DFT results

With r²SCAN, we obtain for Y$_2$Pt$_2$O$_5$ [P4$_2$/m] a formation energy of -2.38 eV atom⁻¹.
With SCAN, we obtain for Ag$_2$F$_3$ [R$\bar{3}$c] (started as R-3c) (remark: doubtful: it includes the strain energy of another functional's geometry) a formation energy of -1.22 eV atom⁻¹.
Calculations on tetragonal Mn2FeInN [P4/mmm, tetragonal] with PBEsol (remark: doubtful) yield a formation energy of -0.22 eV atom⁻¹.
With r²SCAN, we obtain for cubic Heusler Mn$_3$Ga (remark: not the ground state) a formation energy of -0.04 eV atom⁻¹.
With LDA, we obtain for Nb3Co2PtSi3 [P3m1] (remark: doubtful: it includes the strain energy of another functional's geometry) a formation energy of -0.41 eV atom⁻¹.
With vdW-DF-cx, we obtain for Mg2Cd2ZnS5 [Imm2] a formation energy of -1.04 eV atom⁻¹.
Calculations on ZrMo$_3$ [Immm] with MACE-MPA-0 (machine-learned potential) yield a formation energy of -0.02 eV atom⁻¹.
Calculations on Ni$_5$B$_2$ [Cmmm] (spins ferromagnetic) with RPA@PBEsol (remark: doubtful: it includes the strain energy of another functional's geometry) yield a formation energy of -0.03 eV atom⁻¹.
Calculations on In$_2$BiSe [P4/mmm] with HSE06 yield a formation energy of -0.23 eV atom⁻¹.
Calculations on V$_5$Ge [Cmmm] with PET-OMat-S (machine-learned potential) yield a formation energy of -0.18 eV atom⁻¹.
Calculations on BeCd$_3$Se$_2$Te$_2$ [Pmm2] with WC (remark: doubtful: it includes the strain energy of another functional's geometry) yield a formation energy of -0.42 eV atom⁻¹.
Calculations on Zr$_2$MoGe$_6$ [C222] with HSE06 yield a formation energy of -0.42 eV atom⁻¹.